Simulation summary

## Rh self-diffusion along the coincidence interface of Rh(111) with Ti-terminated TiN(111), matched at 16:13 surface cells, rotated by 13.9°, TiN strained by -0.4% and -0.4%
PBEsol results
remark: the same calculation in r2SCAN missed its lab check; an idealized interface
E$_a$ along [$\bar{1}$01], with any defect formation energy included: 3.46 eV
E$_a$ along [1$\bar{2}$1], with any defect formation energy included: 3.46 eV
minimum activation energy over directions, referenced to bulk diffusion: -0.62 eV

## Fe diffusion in the fcc Cu matrix, away from grain boundaries
r2SCAN results
remark: this method missed its lab check
activation energy for diffusion (including any defect formation energy): 1.94 eV